Simulation summary

* WNiSi in Pnma, #62: DFT-HSE06 DOS near E$_F$ (about ±0.4 eV) 0.309 states/eV per atom
* V$_3$C in Cmcm, #63, (010) surface plane, 12.6-Å-thick slab: DFT-HSE06 workfunction 4.24 eV
* arsenic pentasulfide in C2/c, #15, selenium-for-sulfur substitution (Se$_\text{S}$) (site 2 of 3), doped with 5% selenium: r²SCAN+D3(BJ) lattice parameter along the a axis 14.27 Å, b 8.646 Å, c-axis length 6.224 Å, d$_{avg}$ (doped site to nearest atom) 2.134 Å, lattice volume change on a per-atom basis 0.825 %
* MnCoGe in Pnma: DFT-PBEsol enthalpy of formation -0.21 eV atom⁻¹